ordered W$_{0.5}$Mo$_{0.5}$Se$_{1.5}$Te$_{0.5}$ (Pmn2$_{1}$, no. 31), sheet, 1 monolayer by PBE+D3(BJ) → CBM effective mass 0.54 m0
HfSiC$_{2}$ (R3m, no. 160), (11$\bar{2}$0) surface, 9.8 Å thick film by HSE06@PBE → calculated E$_{g}$^dir 1.756 eV
CaLa$_{2}$SnO$_{6}$ (R$\bar{3}$, no. 148), antimony-for-tin substitution, sublattice concentration 1/4 by vdW-DF → net spin magnetization integrated over the cell 0.915 μB, max. atomic spin moment m$_{s}$ 0.231 μB
Mo$_{3}$TlSe$_{3}$ (P6$_{3}$/m, no. 176), silver-for-thallium substitution, sublattice concentration 1/4 by PET-OMAD-S (machine-learned potential) → substitutional energy 1.32 eV
ordered Si$_{0.5}$Ge$_{0.5}$ (P$\bar{6}$m2, no. 187), (11$\bar{2}$0) surface, 11.7 Å layer with hydrogen surface passivation by DFT-PBE → IP 4.46 eV
K$_{2}$PdO$_{2}$ (Immm, no. 71) by DFT (r2SCAN) → calculated energy gap 1.72 eV
willemite-II Si3N4 (I-43d) by PET-OMAD-S+D3(BJ) (machine-learned potential) → formation energy from the elements -1.27 eV atom⁻¹; vs experiment: Si3N4 (β, P63): formation enthalpy = -827.8 kJ/mol
ordered Sn$_{0.5}$Ge$_{1.5}$SiN$_{4}$ (Pm, no. 6), neutral native nitrogen interstitial, 28-atom simulation cell, with respect to the elemental phases by DFT (r2SCAN) → ΔE$_{f}$ 4.40 eV